Calculated properties

Formula & Symmetry & Functional & Shear modulus G [GPa] & Young's modulus E [GPa] \\
\hline
ordered AgIn₀.₅Ga₀.₅Se₂ & #82 & DFT-r2SCAN & 15 & 42 \\